Computed values

crystal  symmetry  method  lowest optical phonon at the zone centre (negative if imaginary) [cm⁻¹]
trigonal Cd2Al3  P-3m1, trigonal  PET-OMAD-S (machine-learned potential)  64.66
orthorhombic Au4Li3  Immm, orthorhombic  SevenNet-l3i5 (machine-learned potential)  35.32